First-principles data

[r2SCAN+rVV10] a free-standing (101) film of 5 cation layers cut from tetragonal (P42/nmc) ZrO2, indexed on a 3.6 × 3.6 × 5.2 Å cell, with 4 H2O taken up on each face per 45 Å² cell (remark: not checked against measurements): surface stress along the cell's 7.19 Å edge (positive if tensile) = -1.37 N/m, surface stress perpendicular to the cell's 7.19 Å edge (positive if tensile) = 0.94 N/m, magnitude of the shear surface stress along the cell's 7.19 Å edge = 0.01 N/m